First-principles data

formula  space group  system  functional  remark  result
In-Ga-Zn oxide (amorphous, 3:2:1 metal atomic ratio)  -  O atom (bonded to 2 In and 1 Zn; 2.77 Å from the defect) at interstitial H (charge -1; as H on metal; nearest metals In at 1.7 Å, In at 2.0 Å, Ga at 2.6 Å, Ga at 2.7 Å and Ga at 3.5 Å)  r2SCAN  such values missed their lab check; a learned potential made the glass; usually not the lowest form at this charge  quadrupole coupling C_Q of ¹⁷O 4.95 MHz; field-gradient asymmetry η 0.36
IrLa₄Mg  No. 216  r2SCAN-relaxed structure  r²SCAN + Boltzmann transport with a constant relaxation time  this method missed its lab check on Hall coefficients for a constant mean free path  ordinary weak-field Hall coefficient at 295 K (negative if electron-like) -16.7 ×10⁻¹⁰ m³/C
zinc-blende gallium phosphide  -  Sb atom occupying a P lattice site (Sb_P)  r²SCAN with HSE06 band edges  -  only stable charge 0.00 e
bare Cu(111) surface  -  ordered monolayer of the carboxylic acid C13H10O2 (R-COOH → RCOO* + ½ H2, R = biphenyl-4-yl), molecular coverage 4.55 nm⁻², 2 per periodic cell  rev-vdW-DF2  this kind of calculation missed its lab check; such changes were mostly too negative  change in work function on coating -1.40 eV
aqueous conversion of [Ta(C3H6NO3)(OH)4] (octahedral, singlet, ligand bound by 1 alcohol O and 1 carboxyl O, protonated at amine N) to [Ta(C3H5NO3)(OH)3] (octahedral, singlet, ligand bound by 1 alcohol O, 1 amine N and 1 carboxyl O)  -  balanced by liquid water; ligand, in any protonation state: L-serinate  PBE0-D3(BJ)/SMD//B3LYP-D4 with no outer waters  not checked against measurements  standard Gibbs energy change at 25 °C -10.4 kJ/mol
V-substituted 2H-WSe₂ (P63/mmc, 2% of W replaced, N_V = 3.2×10²⁰ cm⁻³)  -  layered crystal in bulk form, neutral dopant superlattice, r2SCAN+rVV10 cell parameters of the undoped host, SOC excluded  LAK on r²SCAN+rVV10 geometries  not checked against measurements; the sampled k-points may miss some valleys  Fermi level below the valence band edge (undoped host with as many holes in jellium) 0.207 eV
Si(100)-(2×1), with one F on each dimer atom  -  surface Si atom (bonded to 4 Si; 2.7 Å below the surface's top heavy atom; one of 8 alike)  r²SCAN on r²SCAN+rVV10 geometries  -  Bader charge of Si (ground state) -0.05 e; Bader charge of Si (with the core hole, counting its charge) -1.51 e
Al₃Ni  No. 62  native Al interstitial (Alᵢ), with one nickel atom dislodged from its original site  RPBE + dilute-defect thermodynamics  not checked against measurements  effective formation energy at low temperature (stoichiometric crystal) 1.90 eV
CH₄ adsorbate on the clean (110) surface of tungsten  -  adsorbed without dissociation, 0.88/nm²  r²SCAN+rVV10  this method missed its lab check  adsorption energy (negative if bound) -0.16 eV
NiSi  Pnma  MnP-type structure, axes b < a < c, in shear on (010) along [001], other stresses relaxed  r2SCAN  not checked against measurements; not well converged with the k-mesh, so an early peak may not be real  engineering shear strain at the peak stress 11.2 %
w-AlN:Sc with Sc at 33.3% of cation sites  -  (0001) film, biaxial strain ε = -3%, one quasi-random cation arrangement in an Al₃₂Sc₁₆N₄₈ cell  LDA  the same calculation in r2SCAN+rVV10 missed its lab check  electromechanical coupling kt² 9.0 %
perovskite SrTiO₃ with 1 Sr replaced by Ba in a supercell of 4 formula units  -  (110) film, +2% epitaxial strain, Pm phase, pseudocubic setting a ≤ b  LDA  not checked against measurements; for one orientation of the dopants; the cell is polar, so this may be a frozen ferroelectric's response; omits the quantum motion that keeps real SrTiO3 non-polar; includes local shifts around the defects  ionic polarization from formal charges 20.9 μC/cm²
interstitial C at the coincidence interface of Al3Sc(111) with two sheets of graphene  -  area per solute 0.87 nm², commensurate at 3:16 surface cells, twist angle of 30°, in-plane strains of 1.8% and 1.8% in the graphene  r²SCAN+rVV10  not checked against measurements; an idealized interface, with no sites tried inside the graphene; may not be fully relaxed  free-surface segregation energy from an interstitial site in bulk Al3Sc (negative if bound) (solute on the Al3Sc fracture surface) -0.63 eV
bulk solid LaF₃  P-3c1  etch reaction LaF3(s) + 2 pyridine(g) → LaF3(py)2(g) (py = pyridine)  rev-vdW-DF2//r²SCAN+rVV10  only r2SCAN+rVV10 has a lab check's verdict  overall reaction energy per atom removed 2.08 eV
wurtzite GaN  P63mc  interstitial N next to interstitial N, charge +2, Cs symmetry, local vibrational mode: the 2nd highest of 8 found about its light atoms, shared by the defect's N and N  RPBE at r²SCAN's lattice  the defect has a further local mode, which wasn't calculated  harmonic wavenumber 1291 cm-1
hydroxyl-covered α-Al₂O₃(0001) surface bearing 15.3 bridging OH groups nm⁻²  -  reaction O-H* + O-SiH2Cl* → (O)2SiH2* + HCl (later ligand exchange; following O-H* + SiH2Cl2 → O-SiH2Cl* + HCl; the grafted Si is bonded to one O of the surface), periodic surface cell, 1.37 nm²  ωB97M-V//r²SCAN+rVV10  r2SCAN+rVV10 missed its lab check on barriers  activation barrier 0.53 eV; reverse barrier (from an intermediate) 0.15 eV; overall barrier (largest rise from any state to a later one, desorption included) 0.77 eV
reaction Ru(cyclo[CH2CHCHCHCHCH])* → Ru* + cyclo[CH2CHCHCHCHCH]* on Ru(0001) precovered with 9.8 O per nm²  -  cell cross-section 1.02 nm^2  rev-vdW-DF2  this method missed its lab check on clean surfaces' barriers; the barrier may be too high, as the path starts above the reactants' lowest state; the layer rearranges into a higher form than its reference, and a lower one may exist; DFT didn't follow the whole path  activation barrier from the adsorbed reactant 2.76 eV
In-Ga-Zn oxide (amorphous, 1:1:4 metal atomic ratio)  -  O atom (of a hydroxyl; neighbours Ga at 1.88 Å (which has 4 O), Zn at 2.05 Å (5 O), Zn at 2.24 Å (5 O); H at 1.010 Å; 1.01 Å from the defect) at interstitial H (charge +1; as a hydroxyl; nearest metals Zn at 2.3 Å, Ga at 2.4 Å, Ga at 2.7 Å, Zn at 2.8 Å and Zn at 3.2 Å), broadened by 1 eV, energy scale aligned to the experimental peak of ZnO  r²SCAN with half a core hole  not checked against measurements; a learned potential made the glass; includes a lasting rearrangement of the glass  peak cross-section of the O K-edge absorption (1st of 2 peaks) 1.07 Mb; peak cross-section of the O K-edge absorption (2nd of 2 peaks) 1.63 Mb
isolated Cu adatom on Ni(111) at an A step (square microfacet)  -  -  RPBE  the same calculation in r2SCAN+rVV10 missed its lab check on barriers  hopping barrier on the upper terrace 0.063 eV; hopping barrier along the step's foot 0.302 eV; barrier for descending the step by a hop, from its upper edge 0.428 eV; Ehrlich-Schwoebel barrier by a hop (descent saddle less terrace saddle) 0.349 eV; barrier for descending the step by exchange, from its upper edge 0.624 eV; Ehrlich-Schwoebel barrier by exchange (descent saddle less terrace saddle) 0.545 eV
CuAl2  I4/mcm  F-O pair (interstitial F and interstitial O), θ phase structure, 96-site supercell, 2.94 Å apart, sharing no host neighbours, F beside 2 Al, O beside 4 Al  r2SCAN  -  change in the relaxation volume on pairing -1.9 Å³; largest displacement of a host atom 0.37 Å; shortest F-Al distance 1.83 Å; shortest O-Al distance 1.93 Å
gaseous FNO2  -  name: nitryl fluoride  PBE0-D3(BJ)//ωB97X-D3(BJ)  not checked against measurements  vertical ionization energy 13.40 eV; adiabatic ionization energy (the cation is in loosely held pieces) 11.95 eV; adiabatic electron affinity (the anion is much stretched) 1.77 eV; anion vertical detachment energy (the anion is much stretched) 3.68 eV
gas-phase negative ion formation via e⁻ + CoF(CO) → Co(CO)⁻ + F  -  -  r²SCAN-D4//ωB97X-D3(BJ)  not checked against measurements  thermochemical threshold energy at 0 K 4.57 eV
clean (100) facet of the cubic polymorph of TaN (distorted structure)  -  surface Ta atom (bonded to H and 5 N; 0.5 Å below the adsorbate-free surface's top heavy atom) beside reacted EtCOOH (split into C3H5O2 (on Ta) and H (on Ta)), adsorbate coverage of 0.65 per nm²  r²SCAN ΔSCF on r²SCAN+rVV10 geometries  its lab check passed, but had no case like this; the thin slab distorts; the surface is metastable, as it has a lower form; the slab is probably too thin, so it may be 0.4 eV off; its calibration, in a metal, may not carry over; other products may be lower  core-level Ta 4f7/2 binding energy (from the Fermi level, calibrated to one measured line) 23.84 eV
ZrCp(NMe2)3 adsorbed on amorphous SiO2 with 4.1 Si-CH3 per nm²  -  adsorbed without dissociation, 0.69/nm²  RPBE-D3//r²SCAN+rVV10  not checked against measurements; one small patch, and a learned potential made the glass  adsorption energy (negative if bound) -0.86 eV